Calculated properties

Ag2HgIBr3 in Cm was studied in r2SCAN + SOC, where its valence-band spin splitting Δv equals 28 meV, its spin splitting of the conduction band equals 9 meV and its CB spin-splitting coefficient α equals 0.28 eV Å.
Within r2SCAN + SOC, Na2NbO3F in P4/nmm is found to have a valence-band spin splitting Δv of 0.00 meV, a spin-splitting parameter α of the valence band of 0.00 eV Å, a spin splitting of the conduction band of 0.00 meV and a CB spin-splitting coefficient α of 0.00 eV Å.
Within r2SCAN + SOC, Ba2SnOF6 in Cc is found to have a valence-band spin splitting Δv of 0.00 meV and a spin splitting of the conduction band of 0.00 meV.
ScAl2F9 in P-3m1 was studied in r2SCAN + SOC, where its valence-band spin splitting Δv equals 0.00 meV, its spin-splitting parameter α of the valence band equals 0.00 eV Å, its spin splitting of the conduction band equals 0.00 meV and its CB spin-splitting coefficient α equals 0.00 eV Å.
GeO2 in Fddd was studied in r2SCAN + SOC, where its valence-band spin splitting Δv equals 0.00 meV, its spin-splitting parameter α of the valence band equals 0.00 eV Å, its spin splitting of the conduction band equals 0.00 meV and its CB spin-splitting coefficient α equals 0.00 eV Å.
Within r2SCAN + SOC, Na2SnO3 in C2/c is found to have a valence-band spin splitting Δv of 0.00 meV, a spin-splitting parameter α of the valence band of 0.00 eV Å, a spin splitting of the conduction band of 0.00 meV and a CB spin-splitting coefficient α of 0.00 eV Å.
AlHSe in Pnnm was studied in r2SCAN + SOC, where its valence-band spin splitting Δv equals 0.00 meV, its spin-splitting parameter α of the valence band equals 0.00 eV Å, its spin splitting of the conduction band equals 0.00 meV and its CB spin-splitting coefficient α equals 0.00 eV Å.
C13H12F2N2O4 in Pc was studied in r2SCAN + SOC, where its valence-band spin splitting Δv equals 0.00 meV and its spin splitting of the conduction band equals 0.00 meV.
Within r2SCAN + SOC, Rb2ZrCl8 in C2/m is found to have a valence-band spin splitting Δv of 0.00 meV, a spin-splitting parameter α of the valence band of 0.00 eV Å, a spin splitting of the conduction band of 0.00 meV and a CB spin-splitting coefficient α of 0.00 eV Å.
PbAtBr2 in C2/m was studied in r2SCAN + SOC, where its valence-band spin splitting Δv equals 0.00 meV, its spin-splitting parameter α of the valence band equals 0.00 eV Å, its spin splitting of the conduction band equals 0.00 meV and its CB spin-splitting coefficient α equals 0.00 eV Å.
Within r2SCAN + SOC, K2Se in Pnma is found to have a valence-band spin splitting Δv of 0.00 meV, a spin-splitting parameter α of the valence band of 0.00 eV Å, a spin splitting of the conduction band of 0.00 meV and a CB spin-splitting coefficient α of 0.00 eV Å.
Within r2SCAN + SOC, HfGeCl6 in P-31c is found to have a valence-band spin splitting Δv of 0.00 meV, a spin-splitting parameter α of the valence band of 0.00 eV Å, a spin splitting of the conduction band of 0.00 meV and a CB spin-splitting coefficient α of 0.00 eV Å.
Within r2SCAN + SOC, Ba(PF6)2 in P-4m2 is found to have a valence-band spin splitting Δv of 0.00 meV and a spin splitting of the conduction band of 0.00 meV.
Within r2SCAN + SOC, C34H24Cl2O6 in P-1 is found to have a valence-band spin splitting Δv of 0.00 meV, a spin-splitting parameter α of the valence band of 0.00 eV Å, a spin splitting of the conduction band of 0.00 meV and a CB spin-splitting coefficient α of 0.00 eV Å.
BaAlSbS4 in P21/m was studied in r2SCAN + SOC, where its valence-band spin splitting Δv equals 0.00 meV, its spin-splitting parameter α of the valence band equals 0.00 eV Å, its spin splitting of the conduction band equals 0.00 meV and its CB spin-splitting coefficient α equals 0.00 eV Å.
C13H12ClNO3S in P-1 was studied in r2SCAN + SOC, where its valence-band spin splitting Δv equals 0.00 meV, its spin-splitting parameter α of the valence band equals 0.00 eV Å, its spin splitting of the conduction band equals 0.00 meV and its CB spin-splitting coefficient α equals 0.00 eV Å.
Within r2SCAN + SOC, Na2Mg2FeH8 in Pbam is found to have a valence-band spin splitting Δv of 0.00 meV, a spin-splitting parameter α of the valence band of 0.00 eV Å, a spin splitting of the conduction band of 0.00 meV and a CB spin-splitting coefficient α of 0.00 eV Å.
C6H6O5S in P21/c was studied in r2SCAN + SOC, where its valence-band spin splitting Δv equals 0.00 meV, its spin-splitting parameter α of the valence band equals 0.00 eV Å, its spin splitting of the conduction band equals 0.00 meV and its CB spin-splitting coefficient α equals 0.00 eV Å.
Within r2SCAN + SOC, MgAl2Te4 in I-4 is found to have a valence-band spin splitting Δv of 24 meV, a spin-splitting parameter α of the valence band of 0.05 eV Å, a spin splitting of the conduction band of 0.00 meV and a CB spin-splitting coefficient α of 0.06 eV Å.
C12H18CdN2O6 in C2/c was studied in r2SCAN + SOC, where its valence-band spin splitting Δv equals 0.00 meV, its spin-splitting parameter α of the valence band equals 0.00 eV Å, its spin splitting of the conduction band equals 0.00 meV and its CB spin-splitting coefficient α equals 0.00 eV Å.
Within r2SCAN + SOC, Sr3C3H2 in Cmcm is found to have a valence-band spin splitting Δv of 0.00 meV, a spin-splitting parameter α of the valence band of 0.00 eV Å, a spin splitting of the conduction band of 0.00 meV and a CB spin-splitting coefficient α of 0.00 eV Å.
Sr2MgZrS5 in Cmc21 was studied in r2SCAN + SOC, where its valence-band spin splitting Δv equals 0.00 meV, its spin-splitting parameter α of the valence band equals 0.06 eV Å and its spin splitting of the conduction band equals 0.00 meV.
Ag2ZnO2 in P43212 was studied in r2SCAN + SOC, where its valence-band spin splitting Δv equals 0.00 meV and its spin splitting of the conduction band equals 0.00 meV.
Within r2SCAN + SOC, LiGaZrCl6 in P-31c is found to have a valence-band spin splitting Δv of 0.00 meV, a spin-splitting parameter α of the valence band of 0.00 eV Å, a spin splitting of the conduction band of 0.00 meV and a CB spin-splitting coefficient α of 0.00 eV Å.